Q: What does DFT (PBEsol) give for the (110) surface of ZrTiSi4 (F222) (8.6 Å film)?
A: The density of states within about 0.2 eV of the Fermi energy is 0.636 states/eV per atom.

Task: estimate the WC result for the (001) surface of Cu2MnSn (Cmcm) (8.6 Å film).
Answer: electron work function 4.31 eV

Task: estimate the RPBE result for a (001)-oriented surface of karrooite (MgTi2O5) (Cmcm, orthorhombic) (5.1 Å film).
Answer: valence band maximum below the vacuum level 5.89 eV

Task: estimate the DFT (PBEsol) result for PtNiGe2 (Pmc21).
Answer: V/N 14.6 Å3/atom

In experiments on AgNbO3 (P4/mbm), a = 5.582, c = 3.959 Å (tetragonal P4/mbm, 733 K). In experiments on AgNbO3 (perovskite type), the density is 6.782 g/cm³ (X-ray cell volume).
Q: What does DFT (PBEsol) give for AgNbO3 (P4/mbm)?
A: The a is 5.497 Å, the c-axis lattice parameter is 3.950 Å, the ρ_calc is 6.924 g/cm3, the average nearest-neighbor distance is 2.083 Å and the Nb–neighbour distance averaged over the 6 closest atoms is 1.986 Å.

Task: estimate the PBE0@PBE result for a 2D form of In2Ga4SeS5 (Cm, monoclinic) (1 layer).
Answer: theoretical band-gap energy 3.43 eV

Q: What does PET-MAD-S 1.6 (machine-learned potential) give for Zr2MoW3N6 (Cm, monoclinic)?
A: The GH is 157.2 GPa, the Hill-averaged Young's modulus is 397.8 GPa, the highest Γ-point phonon frequency of the simulation cell is 550.7 cm-1, the excess enthalpy over a mechanical mixture of Cmc21 ZrMo2N3 and Cmc21 ZrW2N3 is 0.271 meV per atom, the Hill-averaged Poisson ratio is 0.266 and the polycrystalline longitudinal elastic wave velocity vl is 6.483 km/s.

Q: What does DFT (PBEsol) give for a (111)-oriented surface of L12 LuGa3 (7.2 Å film)?
A: The electron work function is 4.18 eV.